First-principles data

* GeS4Sc6 (001) (Cmcm, #63), top layer half a layer of Sc, then S and Sc: r²SCAN tensile surface stress averaged over directions 0.6 N/m
* B2Ba2CdO6 (001) (C2/m, #12), top layer Ba, then 2 O: r²SCAN tensile surface stress averaged over directions 0.2 N/m